Simulation summary

With rev-vdW-DF2, we obtain for IrCl3 on CH3/Ir(111) at a precoverage of 7.8 CH3/nm² (1.03 nm² cell) (remark: this method missed its lab check on clean surfaces; it may split as it lands) an adsorption energy difference from the bare surface (positive if weaker) of 2.31 eV. With DFT (r2SCAN), we obtain for an O atom (bonded to 2 Ga; 1.68 Å from the defect) at interstitial H (charge -1; as a hydroxyl; nearest metals Ga at 2.5 Å, Ga at 2.5 Å, Ga at 2.7 Å, Ga at 3.2 Å and Ga at 3.2 Å) in Ga2O3 (amorphous) (remark: not checked against measurements; a learned potential made the glass; metals trap two of the electrons; without the cell's charged background, about 0.2 eV higher per unit of positive charge; with the core hole its sign may differ) an initial-state O 1s core-level shift (CLS) from the mean O binding energy in the defect-free film of -0.66 eV and an O 1s binding energy shift in the initial-state approximation, relative to the same atom without the defect of 0.09 eV. With DFT (LDA), we obtain for Pb-doped Sr4Ti3O10 (Ruddlesden-Popper phase, 4 Sr replaced per 2 formula units) (lowest arrangement found, stress-free, space group P1, the ideal Ruddlesden-Popper cell's axes a ≤ b, single domain at 0 K and fixed strain) (remark: the same calculation in r2SCAN+rVV10 missed its lab check; the cell is polar, so this may be a frozen ferroelectric's response) a smallest principal static dielectric constant εs,min of 79.1, a second-largest principal static dielectric constant of 139 and a static dielectric constant εs (largest principal component) of 171. Calculations on the (C_Al + C_Al) complex in α-alumina (R-3c) (charge -2, Ci symmetry, local vibrational mode: the 2nd highest of 5, shared by the defect's C and C) with DFT (r2SCAN) (remark: its lab check passed, but had no case like this) yield a harm. freq. of 1471 cm⁻¹ and a harmonic vibrational frequency with carbon-13 substituted for both of the defect's carbon-12 atoms of 1439 cm⁻¹.